Computed values

## cubic BiCTi₃ (Pm-3m, cubic), (111) facet
r2SCAN+rVV10 results
specific surface energy: 1.68 J/m²

## monoclinic Al₃CdCr₄Mg₄S₁₆ (P2/m, monoclinic), (110) facet
r²SCAN results
specific surface energy: 0.53 J/m²